Within DFT (r2SCAN), YbMnIn5 in P4/mmm (remark: doubtful) is found to have a spin polarisation near the Fermi level of -18.23 %.
Gd2Pd6In in P-3m1 was studied in DFT-PBEsol, where its spin polarisation near the Fermi level equals -3.25 %, its shear modulus (Hill average) equals 24.57 GPa, its Young's modulus (Hill average) equals 69.00 GPa, its elastic constant C11 equals 193.2 GPa, its elastic constant C12 equals 87.75 GPa and its elastic constant C13 equals 96.52 GPa.
Nb3TaCo4 in P4/mmm was studied in DFT (r2SCAN) (remark: doubtful), where its spin polarisation near the Fermi level equals 25.15 %.
Within DFT-PBEsol, UNiSb in P63/mmc is found to have a spin polarisation near the Fermi level of 22.37 %, a shear modulus (Hill average) of 32.29 GPa, a Young's modulus (Hill average) of 89.24 GPa, an elastic constant C11 of 161.9 GPa, an elastic constant C12 of 147.0 GPa and an elastic constant C13 of 88.35 GPa.
Fe4IrIn5 in P4/mmm was studied in DFT-PBEsol, where its spin polarisation near the Fermi level equals -64.85 % and its largest spin moment on one atom equals 2.099 μB.
Within AM05, Cs2KVBr6 in Fm-3m is found to have a spin polarisation near the Fermi level of 100 % and a largest spin moment on one atom of 2.046 μB.
Within TASK, NiTi in P31m (+2% uniaxial strain along [0001]) is found to have a spin polarisation near the Fermi level of 24.27 % and a largest spin moment on one atom of 0.321 μB.
Zn2V3MnO8 in R-3m (+1.5% biaxial strain in the (0001) plane, other dimensions held) was studied in DFT (r2SCAN), where its spin polarisation near the Fermi level equals 99.85 % and its largest spin moment on one atom equals 3.950 μB.
Ba2NiP2 in I4/mmm (under 3 GPa pressure) was studied in DFT (r2SCAN), where its spin polarisation near the Fermi level equals -61.59 % and its largest spin moment on one atom equals 0.949 μB.
Within DFT (LDA), Magnéli phase V9O17 (under biaxial strain of -0.75% in the (001) plane) is found to have a spin polarisation near the Fermi level of 63.04 %.
Within vdW-DF2, Na3Ag3Zn2NiO6 in P31m is found to have a spin polarisation near the Fermi level of -41.29 % and a largest spin moment on one atom of 1.718 μB.
Zr3VS3Se5 in P3m1 was studied in GAM, where its spin polarisation near the Fermi level equals 20.26 % and its largest spin moment on one atom equals 1.685 μB.
Cr2NiSn3 in Cmmm was studied in DFT (r2SCAN) (remark: doubtful), where its spin polarisation near the Fermi level equals 1.49 %.
CeRu2As2 in I4/mmm (+2% biaxial strain in the (001) plane, other dimensions held) was studied in DFT-PBEsol, where its spin polarisation near the Fermi level equals 62.41 %, its largest spin moment on one atom equals 0.473 μB, its energy relative to the unstrained cell equals 15.35 meV/atom and its mean in-plane stress, positive in tension equals 6.782 GPa.
UMn2Ge2 in I4/mmm was studied in DFT (r2SCAN), where its spin polarisation near the Fermi level equals 48.16 % and its largest spin moment on one atom equals 3.807 μB.
Within v2-sregTM, AgNi2VS4 in P-42m (under biaxial strain of +1% in the (001) plane) is found to have a spin polarisation near the Fermi level of -82.11 % and a largest spin moment on one atom of 0.637 μB.